First-principles data

Calculations on GeTa<sub>2</sub>O<sub>6</sub> in C2/c, monoclinic with GGA-PBEsol yield a net spin moment of 0.0 μB/atom. With HSE06 hybrid DFT, we obtain for GaPO<sub>4</sub> in P2<sub>1</sub>/c, monoclinic a net spin moment of 0.0 μB/atom. With r2SCAN meta-GGA, we obtain for GdPaZr<sub>6</sub>O<sub>16</sub> in I-4m2, tetragonal (remark: the magnetic order is undecided) a net spin moment of 0.3 μB/atom. With HSE06 hybrid DFT, we obtain for Y<sub>12</sub>Nb<sub>3</sub>MoO<sub>27</sub>N in P1, triclinic a net spin moment of 0.0 μB/atom. With r2SCAN meta-GGA, we obtain for MnAsO<sub>4</sub> in P2<sub>1</sub>/c, monoclinic a net spin moment of 0.0 μB/atom. With r²SCAN+rVV10, we obtain for AlTe in P21/c a net spin moment of 0.0 μB/atom. Calculations on K5InMo4O16 in C2/c with r2SCAN meta-GGA yield a net spin moment of 0.0 μB/atom. With OFR2, we obtain for RuPt in R-3m a net spin moment of 0.0 μB/atom. With r²SCAN+U, we obtain for MgAs2O4 in P42/mbc a net spin moment of 0.0 μB/atom. With r²SCAN+rVV10, we obtain for (CO<sub>2</sub>)(TeF<sub>6</sub>) in Cmmm, orthorhombic a net spin moment of 0.0 μB/atom. Calculations on Y<sub>4</sub>GeS<sub>4</sub> in C2/m, monoclinic with r2SCAN meta-GGA yield a net spin moment of 0.0 μB/atom. With r²SCAN+rVV10, we obtain for tetragonal BaY6ThON7 in P4/mmm, no. 123 a net spin moment of 0.0 μB/atom. With HSE06+D3, we obtain for AgBO<sub>2</sub> in I-42d, tetragonal a net spin moment of 0.0 μB/atom. With r²SCAN+rVV10, we obtain for Bi<sub>8</sub>Se<sub>9</sub> in R-3m, rhombohedral a net spin moment of 0.0 μB/atom. Calculations on Sc<sub>5</sub>PbB<sub>8</sub>Bi in P3m1, trigonal with r²SCAN+rVV10 yield a net spin moment of 0.0 μB/atom. Calculations on TiAs<sub>2</sub>O<sub>7</sub> in C2, monoclinic with HSE06 hybrid DFT yield a net spin moment of 0.0 μB/atom. With r2SCAN meta-GGA, we obtain for Rb2AgSbO4 in P4/mmm a net spin moment of 0.0 μB/atom. With r2SCAN meta-GGA, we obtain for NaLiBa<sub>2</sub>B<sub>12</sub>Se<sub>2</sub> in C2/m, monoclinic a net spin moment of 0.0 μB/atom. Calculations on Li3YSb2 in P-3m1 with r²SCAN+rVV10 yield a net spin moment of 0.0 μB/atom. Calculations on GeB3O6 in Pa-3 with r2SCAN meta-GGA yield a net spin moment of 0.0 μB/atom. With r2SCAN meta-GGA, we obtain for ScHf3ZrC2N3 in Cmmm a net spin moment of 0.0 μB/atom. With r2SCAN meta-GGA, we obtain for ThHfN<sub>2</sub> in R-3m, rhombohedral a net spin moment of 0.0 μB/atom. Calculations on Ba<sub>3</sub>Sr<sub>2</sub>Sc<sub>4</sub>NbO<sub>13</sub> in P-1, triclinic with r2SCAN meta-GGA (remark: the magnetic order is undecided) yield a net spin moment of 0.0 μB/atom. Calculations on calcite-type AlBO3 in R-3c with HSE06 hybrid DFT yield a net spin moment of 0.0 μB/atom. With r2SCAN meta-GGA, we obtain for Ti<sub>2</sub>VCrSi<sub>8</sub> in P3<sub>2</sub>21, trigonal a net spin moment of 0.0 μB/atom. With r²SCAN+U, we obtain for Ca<sub>2</sub>W<sub>3</sub>O<sub>8</sub> in Cm, monoclinic a net spin moment of 0.0 μB/atom. With r2SCAN meta-GGA, we obtain for trigonal CaAuC3 in P-3m1 a net spin moment of 0.0 μB/atom. With r2SCAN meta-GGA, we obtain for Nb<sub>4</sub>W<sub>5</sub> in Im-3m, cubic a net spin moment of 0.0 μB/atom. With GGA-PBEsol, we obtain for NbN in P-62m, hexagonal a net spin moment of 0.0 μB/atom. With r²SCAN+rVV10, we obtain for LiPaO3 in Cmcm a net spin moment of 0.0 μB/atom. With r2SCAN meta-GGA, we obtain for ZnGaAsS in Pmm2, orthorhombic a net spin moment of 0.0 μB/atom. With HSE06 hybrid DFT, we obtain for Tl<sub>2</sub>WO<sub>6</sub> in P321, trigonal a net spin moment of 0.0 μB/atom.